Calculations on AgCu2Al (Pmmn) with r²SCAN+rVV10 yield a density of states within about 0.2 eV of the Fermi level of 0.314 states/eV per atom.

With optPBE-vdW, we obtain for Pt4Ag (R-3m) a density of states within about 0.2 eV of the Fermi level of 1.376 states/eV per atom.

Calculations on RuNiCuAl2 (I4mm) with r2SCAN yield a density of states within about 0.2 eV of the Fermi level of 0.419 states/eV per atom.

Calculations on a Mo2 Ta5(100) slab (I4/mmm) (8.1 Å film) with PBEsol yield a density of states within about 0.2 eV of the Fermi level of 0.997 states/eV per atom.

Calculations on an ordered Ba0.5Sr0.5F(11-20) slab (R-3m) (4.4 Å film) with r²SCAN+SOC (remark: doubtful: the average over energy may be far from the value at the Fermi level itself, and can even change the other way) yield a density of states within about 0.2 eV of the Fermi level of 0.420 states/eV per atom.

Calculations on a rutile ruthenia(100) slab (4.5 Å film) with PBEsol yield a density of states within about 0.2 eV of the Fermi level of 0.934 states/eV per atom.

Calculations on a Ca1 Ge1 Pd1(010) slab (P21/c) (8.6 Å film) with HSE06 yield a density of states within about 0.2 eV of the Fermi level of 0.395 states/eV per atom.

With PBEsol, we obtain for a Co1 Ga2(100) slab (I4/mmm) (7.9 Å film) a density of states within about 0.2 eV of the Fermi level of 0.695 states/eV per atom.